Computed values

formula & space group & system & functional & remark & result & observed \\
\hline
CuPt-ordered InGaSb$_{2}$ & R3m, rhombohedral & P = 2 GPa & DFT-r2SCAN & - & minimum optical phonon frequency ω$_{min}$ at the Γ point (imaginary modes negative) 34.49 cm^-1 & - \\
RhCo$_{3}$Si$_{4}$ & R3, rhombohedral & - & GFN1-xTB (tight binding) & - & average volume per atom 12 Å^3/atom & - \\
rutile (TiO$_{2}$) & - & (001)-plane biaxial strain: +3.6%, cell clamped out of plane & DFT (LDA) & - & strain energy 36.70 meV atom⁻¹; average in-plane normal stress (+ tensile, − compressive) 14.74 GPa & - \\
monoclinic HfO2 & P21/c & - & DFT-r2SCAN & doubtful: it includes the strain energy of another functional's geometry & ΔE$_{f}$ -3.9 eV per atom & formation enthalpy -1117.6 kJ/mol (monoclinic, 298 K, combustion calorimetry) \\